amorphous Ti35Al15N50 with one added Al atom, relaxed from the largest voids, mean over sites by PBEsol on r2SCAN geometries (remark: not checked against measurements; a learned potential made the glass) -> solution energy (against bulk Al) 0.03 eV
amorphous HfO2 with one added Co atom, charge +1, Fermi level at mid-gap, mean over cells' lowest sites by PBEsol on r2SCAN geometries (remark: not checked against measurements; a learned potential made the glass) -> solution energy (against bulk Co) 1.74 eV, solution energy (against a free Co atom) -4.08 eV
P2O5-SiO2 glass with an atomic ratio Si:P of 8:1 (model composition Si32P4O74), one HCl molecule, at one cell's lowest site, centred 3.06 Å from the nearest atom of the undisturbed glass, closest contact H to O 1.86 Å by rev-vdW-DF2 on r2SCAN+rVV10 geometries (remark: not checked against measurements; the glass is a bond-switching model; for the intact gas, which may also react with the glass) -> solution energy (from the free gas, negative if bound) -0.38 eV
non-crystalline HfSiO4, one Ar atom, at one cell's lowest site, centred 2.63 Å from the nearest atom of the undisturbed glass, closest contact Ar to O 2.77 Å by r2SCAN on r2SCAN+rVV10 geometries (remark: not checked against measurements; a learned potential made the glass) -> solution energy (from the free gas, negative if bound) 0.29 eV